Calculated properties

## tetragonal Ba₂BiRhN₂ (P4/mmm, no. 123)
r²SCAN+rVV10 results
calculated band gap: 0.00 eV